Compound; Symmetry; System; experimental value; Theory; Result
Lu2MoFe3; R-3m; -; -; r2SCAN meta-GGA; "calculated density 10.29 g/cm^3; energy relative to competing phases 48 meV atom⁻¹; atomisation energy per atom 4.71 eV atom⁻¹; electronic density of states at the Fermi level N(E_F) 0.87 per eV per atom"
Al4Si2C5; R-3m; -; -; r2SCAN+rVV10; "calculated density 3.12 g/cm^3; atomisation energy per atom 5.78 eV atom⁻¹"
CuSc2O4; P-1; -; -; r2SCAN meta-GGA; "calculated density 4.33 g/cm^3; energy relative to competing phases 111 meV atom⁻¹; atomisation energy per atom 6.19 eV atom⁻¹"
MnNbO4; Cc; -; MnNbO4 (rutile, P42/mnm): density 5.02 g/cm³ (293 K, pycnometry); r2SCAN+U; calculated density 5.22 g/cm^3
Cu3As2; Ibam; -; -; r2SCAN+rVV10; "calculated density 7.64 g/cm^3; energy relative to competing phases 49 meV atom⁻¹; atomisation energy per atom 3.65 eV atom⁻¹; electronic density of states at the Fermi level N(E_F) 0.43 per eV per atom"
ThC; C2/m; -; "ThC (Fm-3m): cohesive energy 1435 kJ/mol (heats of formation); ThC (cubic, Fm-3m): density 10.67 g/cm³ (theoretical)"; r2SCAN meta-GGA; "calculated density 10.26 g/cm^3; atomisation energy per atom 7.15 eV atom⁻¹; electronic density of states at the Fermi level N(E_F) 0.20 per eV per atom"
Ca2CuSe3; P-3m1; -; -; r2SCAN meta-GGA; "calculated density 4.37 g/cm^3; energy relative to competing phases 126 meV atom⁻¹; atomisation energy per atom 4.10 eV atom⁻¹"
Fe23O25; P-1; -; Fe0.92O (alloy, wustite, NaCl type, Fm-3m): density 5.624 g/cm³; r2SCAN+U; "calculated density 5.63 g/cm^3; energy relative to competing phases 46 meV atom⁻¹"
ordered Cs0.75Li0.25Ge; Pnma; -; -; r2SCAN meta-GGA; "calculated density 4.05 g/cm^3; energy relative to competing phases -26 meV atom⁻¹; atomisation energy per atom 2.73 eV atom⁻¹"
Mn3SiSe5; P2_1; -; -; r2SCAN+rVV10; "calculated density 4.82 g/cm^3; energy relative to competing phases 33 meV atom⁻¹; atomisation energy per atom 3.95 eV atom⁻¹"
BaZnW2Te6; P-1; -; -; r2SCAN meta-GGA; "calculated density 7.22 g/cm^3; energy relative to competing phases 52 meV atom⁻¹; atomisation energy per atom 3.86 eV atom⁻¹; electronic density of states at the Fermi level N(E_F) 0.16 per eV per atom"
Ra4BaThNb2O12; C2/m; no spin; -; HSE06 hybrid DFT; calculated density 8.02 g/cm^3
V2RuAg; I4/mmm; -; -; r2SCAN meta-GGA; "calculated density 9.02 g/cm^3; energy relative to competing phases 430 meV atom⁻¹; atomisation energy per atom 4.48 eV atom⁻¹; electronic density of states at the Fermi level N(E_F) 0.81 per eV per atom"
Mn2TiO6; Pmn2_1; -; -; r2SCAN meta-GGA; "calculated density 4.66 g/cm^3; energy relative to competing phases 39 meV atom⁻¹; atomisation energy per atom 5.54 eV atom⁻¹"
Hg3AsS4Cl; P63mc; -; -; r2SCAN+rVV10; "calculated density 6.43 g/cm^3; energy relative to competing phases 7 meV atom⁻¹; atomisation energy per atom 2.44 eV atom⁻¹"
YCo(BO3)2; C2; -; -; r2SCAN+U; "calculated density 4.17 g/cm^3; energy relative to competing phases 113 meV atom⁻¹"
MgC; P4_2/mnm; -; -; r2SCAN+rVV10; "calculated density 2.09 g/cm^3; energy relative to competing phases 330 meV atom⁻¹; atomisation energy per atom 4.43 eV atom⁻¹; electronic density of states at the Fermi level N(E_F) 0.27 per eV per atom"
Er(OH)Se; P2_1/m; -; -; r2SCAN+rVV10; "calculated density 6.17 g/cm^3; energy relative to competing phases 57 meV atom⁻¹"
NiCoIr2O6; Pmmm; -; -; r2SCAN+U; "calculated density 9.56 g/cm^3; energy relative to competing phases 55 meV atom⁻¹; electronic density of states at the Fermi level N(E_F) 0.25 per eV per atom"
CrHfTiO7; R-3; -; -; r2SCAN+rVV10; "calculated density 5.04 g/cm^3; energy relative to competing phases 30 meV atom⁻¹; atomisation energy per atom 6.35 eV atom⁻¹"
Sr5Ni2Pd11; R-3m; -; -; r2SCAN meta-GGA; "calculated density 8.31 g/cm^3; energy relative to competing phases 39 meV atom⁻¹; atomisation energy per atom 4.04 eV atom⁻¹; electronic density of states at the Fermi level N(E_F) 0.43 per eV per atom"
ThZr3Ir4; Pmm2; -; -; r2SCAN meta-GGA; "calculated density 13.40 g/cm^3; atomisation energy per atom 7.35 eV atom⁻¹; electronic density of states at the Fermi level N(E_F) 0.692 per eV per atom"
YCu5S4; P-1; -; -; r2SCAN+rVV10; "calculated density 5.34 g/cm^3; energy relative to competing phases 29 meV atom⁻¹; atomisation energy per atom 4.49 eV atom⁻¹"
CuCd3Os4O14; C2; -; -; r2SCAN+U; "calculated density 8.87 g/cm^3; energy relative to competing phases 33 meV atom⁻¹; electronic density of states at the Fermi level N(E_F) 0.03 per eV per atom"
GeN; Pbca; -; -; r2SCAN meta-GGA; "calculated density 5.19 g/cm^3; energy relative to competing phases 91 meV atom⁻¹; atomisation energy per atom 4.39 eV atom⁻¹"
ThMnCoSn2; P4/nmm; -; -; r2SCAN meta-GGA; "calculated density 9.18 g/cm^3; energy relative to competing phases 113 meV atom⁻¹; atomisation energy per atom 4.37 eV atom⁻¹; electronic density of states at the Fermi level N(E_F) 0.52 per eV per atom"
YGa3N4; Cmc2_1; -; -; r2SCAN meta-GGA; "calculated density 5.99 g/cm^3; energy relative to competing phases 40 meV atom⁻¹; atomisation energy per atom 4.91 eV atom⁻¹"
BaHf15O31; P1; -; -; r2SCAN meta-GGA; "calculated density 9.72 g/cm^3; energy relative to competing phases 91 meV atom⁻¹; atomisation energy per atom 7.64 eV atom⁻¹"
Co4VO6(PO4); C2; -; -; r2SCAN+U; "calculated density 4.38 g/cm^3; energy relative to competing phases 52 meV atom⁻¹"
GaCrMoTe4; R3m; -; -; r2SCAN+rVV10; "calculated density 6.81 g/cm^3; energy relative to competing phases 64 meV atom⁻¹; atomisation energy per atom 3.58 eV atom⁻¹"
Al3O3N; R-3m; -; Al3O3N (cubic, Fd-3m): density 3.78 g/cm³ (calculated from lattice parameter); r2SCAN meta-GGA; "calculated density 3.74 g/cm^3; energy relative to competing phases 57 meV atom⁻¹; atomisation energy per atom 6.21 eV atom⁻¹"
SnMo2O7; P2/c; -; -; r2SCAN+rVV10; "calculated density 5.43 g/cm^3; energy relative to competing phases 102 meV atom⁻¹; atomisation energy per atom 5.52 eV atom⁻¹"